Calculated properties

compound, space group, method, bulk modulus K [GPa], experiment
Bi2Sb2Se3Te3, C2/m, MACE-MPA-0+D3(BJ) (machine-learned potential), 33, -
fcc Pd, -, PW91, 168, "bulk modulus = 187 GPa (fcc, 298 K, annealed)"
Na4ZnCdS4, I222, MACE-MPA-0 (machine-learned potential), 27, -
CuAu-ordered GaSb0.5As0.5, P-4m2, DFT-PBE, 51, -